Simulation summary

Calculations on Al4PAs2Sb (I-42m) with DSH yield a computed largest energy gap near the Fermi level of 1.946 eV and a computed ε(lowest unoccupied) − ε(highest occupied) of 1.946 eV. Calculations on neutral Se_Al in CrAlSe3 (Cmc21, no. 36) (supercell of 30 atoms) with HSE06 (remark: doubtful: the moment doesn't fit the electron count, so bands are partly filled on this k-mesh) yield a computed largest energy gap near the Fermi level of 0.303 eV, a computed ε(lowest unoccupied) − ε(highest occupied) of 0.000 eV, a net magnetic moment of the simulation cell (spin only) of 18 μB and a largest atomic spin magnetic moment of 3.222 μB. Calculations on Si_Sb in Cs2SbSnH (P-1, no. 2) (sublattice concentration 1/6) with PBE0 (remark: doubtful) yield a computed largest energy gap near the Fermi level of 1.357 eV and a computed ε(lowest unoccupied) − ε(highest occupied) of 1.357 eV. With GW (G0W0 from HSE06), we obtain for FeSeO4 (Pmn21, no. 31) (remark: not the ground state; doubtful) a computed largest energy gap near the Fermi level of 3.279 eV.